1. RbBeBr2Cl (Cmc21): PET-OMat-S (machine-learned potential) (remark: doubtful: it relaxed to a cell whose proportions differ from the given one's by over 8%) maximum zone-centre vibrational frequency of the computational cell 549.0 cm⁻¹, RbBeCl3–RbBeBr3 mixing energy (Cmc21 endmembers as reference) -2.945 meV atom⁻¹
2. chalcopyrite CuTe2Tl, -1.5% biaxial strain in the (001) plane, other dimensions held: r2SCAN+SOC theoretical band gap 0.0 eV [experiment: unstrained CuTe2Tl (phase not stated): band gap 0.9 eV]
3. AsGaLa2Pd2 (P-6m2): rev-vdW-DF2 formation enthalpy -1.0 eV/atom
4. ordered K0.25Na1.75Se (P-43m): PET-OMAD-S (machine-learned potential) Voigt–Reuss–Hill shear modulus 11.39 GPa, Young's modulus E in the Hill approximation 29.35 GPa, maximum zone-centre vibrational frequency of the computational cell 206.6 cm⁻¹, Na2Se–K2Se mixing energy (Fm-3m endmembers as reference) 18.69 meV atom⁻¹, ν (Hill average) 0.288, aggregate compressional wave velocity VP 3.835 km/s
5. CdCuGa2La (I-4m2): SOGGA11 formation enthalpy -0.4 eV/atom
6. Ge2LaPt2 (I4/mmm), on the lattice of LaNi2Ge2: HSE density of electronic states g(E) within roughly 0.2 eV on either side of the Fermi level 0.473 states/eV per atom
7. Al4Co2Rh (R-3m): SevenNet-l3i5 (machine-learned potential) formation enthalpy -0.7 eV/atom
8. AlCu3O6Sc2 (C2/m): GGA-PBEsol formation enthalpy -2.3 eV/atom
9. AlFeGe (P4/nmm): PET-OMat-S (machine-learned potential) volume 14 A^3/atom
10. Ge4Ni2Ru (R-3m): MACE-MPA-0 (machine-learned potential) volume 15 A^3/atom
11. Si6TiV2 (C222): r²SCAN density of electronic states g(E) within roughly 0.2 eV on either side of the Fermi level 0.312 states/eV per atom
12. Ag2Ge2Sr (I4/mmm): SG4 density of electronic states g(E) within roughly 0.2 eV on either side of the Fermi level 0.300 states/eV per atom
13. Cu4Mg2PtRh (I4/mmm): r2SCAN+SOC volume 13 A^3/atom
14. B2Ir2LaN (I4/mmm): LAK formation enthalpy -1.1 eV/atom
15. Ga2BP3 (Imm2): GGA-PBEsol volume 17 A^3/atom
16. GaBNSb (P3m1), +3.6% biaxial strain in the (0001) plane, other dimensions held: HSE density of electronic states g(E) within roughly 0.2 eV on either side of the Fermi level 0.098 states/eV per atom